Crystal; System; Functional; Remark; Result
Pt(111)-(2×2) with 0.25 ML of O in fcc sites; "Ru atom (in C9H9O3Ru; bonded to 7 C, and to Pt of the surface) of the adsorbed product of the step Ru(dmbd)(CO)3 → C9H9O3Ru* + H* (Ru(dmbd)(CO)3 dissociates at a C-H bond of one of the diene's methyls; dmbd = 2,3-dimethylbutadiene), surface concentration Γ = 0.94 nm⁻²"; r2SCAN on r2SCAN+rVV10 geometries; "the program warned about the relaxation's electronic state; the product may have lower forms"; "Q_Bader of Ru (ground state) 0.73 e; net Bader charge of the core-ionized ruthenium atom, core-hole charge included 0.36 e; ΔN_Bader of the adsorbate (core-hole state minus ground state, overestimates charge transfer) 0.92"
F/a-HfO2 at 6.7 F atoms nm⁻²; Ru atom (bonded to 10 C, and to Hf of the surface) of intact adsorbed RuCp2, surface concentration Γ = 0.84 nm⁻²; r2SCAN on r2SCAN+rVV10 geometries; "one small patch, and a learned potential made the glass; the surface is metastable, as it has a lower form"; "Q_Bader of Ru (ground state) 0.58 e; net Bader charge of the core-ionized ruthenium atom, core-hole charge included 0.37 e; ΔN_Bader of the adsorbate (core-hole state minus ground state, overestimates charge transfer) 0.11"
(0001) surface of ruthenium with every fcc hollow occupied by one hydrogen atom; "surface Ru atom (bonded to 2 H and 9 Ru; level with the adsorbate-free surface's top heavy atom; one of 3 alike) beside reacted Hf(NEt2)4 (turned into C16H41HfN4 (with H from the slab, with no bond to the surface)), surface concentration Γ = 0.63 nm⁻²"; r2SCAN on r2SCAN+rVV10 geometries; other products may be lower; "Q_Bader of Ru (ground state) 0.10 e; net Bader charge of the core-ionized ruthenium atom, core-hole charge included -0.21 e"